Calculated properties

IrRh5 (C2/m) was studied in r²SCAN, where its elastic constant C11 equals 525 GPa, its elastic constant C12 equals 210 GPa, its elastic constant C13 equals 160 GPa, its elastic constant C22 equals 480 GPa, its elastic constant C23 equals 209 GPa and its elastic constant C33 equals 528 GPa.

Within r²SCAN, GaSiSrZn2 (Imm2) is found to have an elastic constant C11 of 113 GPa, an elastic constant C12 of 38.3 GPa, an elastic constant C13 of 37.6 GPa, an elastic constant C22 of 109 GPa, an elastic constant C23 of 33.8 GPa and an elastic constant C33 of 135 GPa.

Within r²SCAN, CoTaTi (Fmmm) is found to have an elastic constant C11 of 311 GPa, an elastic constant C12 of 101 GPa, an elastic constant C13 of 128 GPa, an elastic constant C22 of 238 GPa, an elastic constant C23 of 201 GPa and an elastic constant C33 of 276 GPa.

Within r²SCAN, NbVMo6 (Amm2) is found to have an elastic constant C44 of 88.7 GPa, an elastic constant C55 of 156 GPa and an elastic constant C66 of 87.8 GPa.

Sc2Pt2In (Immm) was studied in r²SCAN, where its elastic constant C44 equals 18.5 GPa, its elastic constant C55 equals 36.2 GPa and its elastic constant C66 equals 36.6 GPa.

Within r²SCAN, AlHf2Sn (P21/m) is found to have an elastic constant C46 of 29.0 GPa.

Within r²SCAN, HfPSbZr (P63mc) is found to have an elastic constant C11 of 189 GPa, an elastic constant C12 of 78.0 GPa, an elastic constant C13 of 94.4 GPa, an elastic constant C33 of 213 GPa and an elastic constant C44 of 116 GPa.

La2Ni2Ga (C2/c) was studied in r²SCAN, where its elastic constant C11 equals 102 GPa, its elastic constant C12 equals 61.7 GPa, its elastic constant C13 equals 57.5 GPa, its elastic constant C22 equals 107 GPa, its elastic constant C23 equals 63.6 GPa and its elastic constant C33 equals 116 GPa.

Zr6FeAl2 (P-62m) was studied in r²SCAN, where its elastic constant C11 equals 179 GPa, its elastic constant C12 equals 73.2 GPa, its elastic constant C13 equals 63.6 GPa, its elastic constant C33 equals 160 GPa and its elastic constant C44 equals 50.3 GPa.

Within r²SCAN, Au2Ba3Sn2 (C2/m) is found to have an elastic constant C46 of 2.7 GPa.

Within r²SCAN, FeNiSb4 (P2/m) is found to have an elastic constant C46 of 0.6 GPa.

Within r²SCAN, HfNb2Ta8 (C2/m) is found to have an elastic constant C46 of -2.9 GPa.

C14 Os2Sc was studied in r²SCAN, where its elastic constant C11 equals 346 GPa, its elastic constant C12 equals 214 GPa, its elastic constant C13 equals 203 GPa, its elastic constant C33 equals 334 GPa and its elastic constant C44 equals 65.3 GPa.

BaP15 (P-1) was studied in r2SCAN+rVV10, where its elastic constant C45 equals -0.8 GPa, its elastic constant C46 equals -2.8 GPa and its elastic constant C56 equals -8.2 GPa.

Within r²SCAN, La2YAg (I4/mmm) is found to have an elastic constant C11 of 64.0 GPa, an elastic constant C12 of 31.7 GPa, an elastic constant C13 of 24.0 GPa, an elastic constant C33 of 51.0 GPa, an elastic constant C44 of 25.7 GPa and an elastic constant C66 of 21.8 GPa.

Within r²SCAN, CaYAl6 (Pmm2) is found to have an elastic constant C44 of 48.2 GPa, an elastic constant C55 of 46.3 GPa and an elastic constant C66 of 45.0 GPa.

Within r²SCAN, Mo5RuV6 (Immm) is found to have an elastic constant C44 of 73.0 GPa, an elastic constant C55 of 144 GPa and an elastic constant C66 of 72.2 GPa.

Eu2NpO6Sr (C2/m) was studied in r²SCAN, where its elastic constant C11 equals 145 GPa, its elastic constant C12 equals 44.0 GPa, its elastic constant C13 equals 68.8 GPa, its elastic constant C22 equals 161 GPa, its elastic constant C23 equals 91.4 GPa and its elastic constant C33 equals 201 GPa.

Within r²SCAN, Mn2Pt4Zn3 (C2/m) is found to have an elastic constant C46 of 3.5 GPa.

LaMgRu (C2/m) was studied in r²SCAN, where its elastic constant C44 equals 29.7 GPa, its elastic constant C55 equals 32.3 GPa, its elastic constant C66 equals 30.8 GPa, its elastic constant C15 equals 0.8 GPa, its elastic constant C25 equals 1.7 GPa and its elastic constant C35 equals -10.5 GPa.

PtTe5Y6 (C2/m) was studied in r2SCAN+rVV10, where its elastic constant C11 equals 97.4 GPa, its elastic constant C12 equals 27.0 GPa, its elastic constant C13 equals 34.8 GPa, its elastic constant C22 equals 99.1 GPa, its elastic constant C23 equals 35.5 GPa and its elastic constant C33 equals 86.8 GPa.

AgGa4Sc5 (P4/mmm) was studied in r²SCAN, where its elastic constant C11 equals 107 GPa, its elastic constant C12 equals 69.4 GPa, its elastic constant C13 equals 77.8 GPa, its elastic constant C33 equals 103 GPa, its elastic constant C44 equals 70.5 GPa and its elastic constant C66 equals 65.5 GPa.

Within r2SCAN+rVV10, SSeSr2 (P4/nmm) is found to have an elastic constant C11 of 91.7 GPa, an elastic constant C12 of 41.8 GPa, an elastic constant C13 of 16.4 GPa, an elastic constant C33 of 118 GPa, an elastic constant C44 of 24.9 GPa and an elastic constant C66 of 50.6 GPa.

Within r2SCAN+rVV10, LiHgI3 (Cmc21) is found to have an elastic constant C44 of 2.2 GPa, an elastic constant C55 of 7.7 GPa and an elastic constant C66 of 7.7 GPa.